DFT results

Crystal & Space group & Theory & Result \\
\hline
MgV$_2$Pd$_9$ & P4/mmm & r²SCAN & states at the Fermi level per eV per atom of its element (V 3d) 1.62; states at the Fermi level per eV per atom of its element (Pd 4d) 0.59 \\
Rb$_2$WO$_2$F$_4$ & C2/m & HSE06 & computed least direct gap 4.21 eV; computed band gap with spin-orbit coupling 4.18 eV; computed least direct gap with spin-orbit coupling 4.19 eV \\
NaCd$_2$ScCl$_8$ & P2/m & r2SCAN + SOC & valence spin splitting 0.00 meV; valence spin splitting coefficient α 0.00 eV Å; conduction spin splitting 0.00 meV; conduction spin splitting coefficient α 0.00 eV Å \\
Y$_6$CSe$_3$S$_2$ & C2/m & r²SCAN & elastic constant (C46) 22.5 GPa \\
Cu7Zn2Al2 & Imm2 & r²SCAN & mean Bader charge (Cu) -0.45 e; mean Bader charge (Zn) 0.05 e; mean Bader charge (Al) 1.51 e \\
Y$_{11}$Ir$_4$Zn$_9$ & Cmmm & r²SCAN & volume 21.6 Å³ per atom \\
Sc$_4$Ni$_2$RhIn & R$\bar{3}$m & r²SCAN & elastic constant (C11) 169 GPa; elastic constant (C12) 83.1 GPa; elastic constant (C13) 68.2 GPa; elastic constant (C33) 181 GPa; elastic constant (C44) 39.2 GPa; elastic constant (C14) -2.2 GPa \\
In$_2$CrF$_4$ & P2/m & r2SCAN+U+rVV10 & states at the Fermi level per eV per atom of its element (In 5s) 0.086; states at the Fermi level per eV per atom of its element (In 5p) 0.19; states at the Fermi level per eV per atom of its element (Cr 3d) 0.16; states at the Fermi level per eV per atom of its element (F 2p) 0.027 \\
PmPdSb & F$\bar{4}$3m & r2SCAN+rVV10 & nearest neighbours (Pd–Sb) 2.88 Å; nearest neighbours (Pm–Pd) 2.88 Å \\
Nb$_5$Mn$_4$P$_4$ & I4/m & r²SCAN & mean Bader charge (Nb) 0.98 e; mean Bader charge (Mn) 0.29 e; mean Bader charge (P) -1.52 e \\
BaLaAuTeS$_2$ & Cmcm & HSE06 & computed band gap 1.70 eV \\
Rh$_5$Zn$_4$Sn & P4/mmm & r²SCAN & states at the Fermi level per eV per atom of its element (Rh 4d) 0.44; states at the Fermi level per eV per atom of its element (Zn 3d) 0.015; states at the Fermi level per eV per atom of its element (Sn 5s) 0.013; states at the Fermi level per eV per atom of its element (Sn 5p) 0.12 \\
MgAu12In3 & P4/mmm & r²SCAN & mean Bader basin volume (Mg) 5.6 Å³; mean Bader basin volume (Au) 19.8 Å³; mean Bader basin volume (In) 15.5 Å³ \\
Y2Ti2O7 & P21 & r2SCAN + SOC & r2SCAN gap with the coupling 3.54 eV \\
Pm$_3$AuO$_6$ & P$\bar{1}$ & r²SCAN & mean electron mass 1.90 electron masses \\
CuNiPuO$_6$ & P4$_2$nm & r2SCAN+U & volume 11.1 Å³ per atom \\
ScZrFe2 & P4/mmm & r²SCAN & reflectance (450 nm) 47 %; reflectance (550 nm) 48 %; reflectance (633 nm) 46 %; reflectance (650 nm) 46 % \\
TiCo6Sn6 & P6/mmm & r²SCAN & states at Fermi level with spin-orbit coupling 0.40 per eV per atom \\
Rb$_3$LaPu$_2$Se$_6$ & C2/m & r2SCAN+rVV10 & nearest neighbours (Pu–Se) 2.95 Å; nearest neighbours (La–Se) 3.02 Å; nearest neighbours (Rb–Se) 3.42 Å \\
C$_{14}$H$_{18}$N$_4$O$_2$S$_2$Si & C2 & r2SCAN+rVV10 & computed band gap 2.73 eV \\
Ag$_5$BiO$_4$ & P2$_1$/c & r²SCAN & energy above hull 0.0 meV/atom; cohesive energy 3.25 eV/atom; density 8.19 g/cm³; formation energy with spin-orbit coupling -0.403 eV/atom \\
Ca2InGe & Amm2 & r²SCAN & elastic constant (C11) 96.2 GPa; elastic constant (C12) 21.2 GPa; elastic constant (C13) 24.4 GPa; elastic constant (C22) 77.8 GPa; elastic constant (C23) 17.0 GPa; elastic constant (C33) 93.0 GPa \\
LiBa2GeH & P21/m & r2SCAN+rVV10 & electron density of states mass 1.6 m_e; effective density of conduction states at 300 K 5.3e+19 per cm³; distance to the next conduction band 0.32 eV; hole mass 0.76 m_e; hole density of states mass 1.1 m_e; effective density of valence states at 300 K 2.8e+19 per cm³ \\
MnPt$_8$Cu$_2$ & C2/m & r²SCAN & resistivity times mean free path along worst axis 23.5 ×10⁻¹⁶ Ω m² \\